An ordered monolayer of the carboxylic acid C12H22O2 (R-COOH → RCOO* + H*, R = undec-10-enyl, H* on a surface anion) on bare rutile TiO2(110) (2.61 molecules per nm², 1 per cell) was studied in rev-vdW-DF2 (remark: this kind of calculation missed its lab check; sensitive to the slab's thickness), where its monolayer height, measured from the uncoated surface's highest atom to the molecules' highest atom with H omitted equals 8.0 angstrom.